Calculated properties

[PET-OMat-S+D3(BJ) (machine-learned potential)] cubic LiCdP [F-43m, No. 216], on the lattice of LiZnP: lowest zone-center optical phonon frequency (negative if imaginary) = 300.3 cm⁻¹
[PBEsol] cubic ScPd₃ [Pm-3m, No. 221], on the lattice of YPd3: average nearest-neighbor distance ⟨dNN⟩ = 2.869 Å, average Sc-site bond length (12 nearest neighbors) = 2.869 Å
[PBEsol] tetragonal TiMoC [I-4m2, No. 119]: ρλ perpendicular to the c-axis = 14.01 10⁻¹⁶ Ω m², VRH Poisson's ratio = 0.290, speed of sound (longitudinal, polycrystalline) = 7.154 km s⁻¹, shear sound speed (polycrystalline) = 3.891 km s⁻¹, Debye characteristic temperature from elastic data = 554.9 K
[PBE0] AlBP2 [P-4m2], -2% uniaxial strain along [100]: calculated VBM–CBM gap = 1.81 eV